Compound  Method  Remark  Common logarithm of the rate constant of the forward reaction in s⁻¹ per site, at 200 °C and unit coverages  Common logarithm of the rate constant of the forward reaction in s⁻¹ per site, at 300 °C and unit coverages  Common logarithm of the rate constant of the forward reaction in s⁻¹ per site, at 400 °C and unit coverages  log10 of the reverse rate coefficient in s⁻¹ per surface site at 300 °C, for unit coverages of the reacting species
cyclo[C(CHCH<sub>3</sub>)CHCHCHCH]_ad + O_ad → cyclo[C(CHCH<sub>2</sub>)CHCHCHCH]_ad + OH_ad on the (0001) surface of Ru  harmonic transition-state theory on optB88-vdW//rev-vdW-DF2  the same calculation in rev-vdW-DF2 missed its lab check on barriers  -2.7  0.0  1.9  3.4